Computed values

We ran a mean-field microkinetic model on optB88-vdW//rev-vdW-DF2 (worse than guessing on published processes) on thermal ALD cycle [CuCl]3/purge/N₂H₄/purge for Cu growth on Cu(111) (doses: 10 Pa for 2 s then 100 Pa for 10 s, with 5 s purges) (remark: this model missed its lab check; growth may be false or begin too cold, as the functionals may put it too far downhill; no growth of Cu; that may be false, as this functional puts deposition too far uphill) and found that its net Cu growth per cycle (100 °C) is 0.00 atoms/nm² and its net Cu growth per cycle (200 °C) is 0.075 atoms/nm².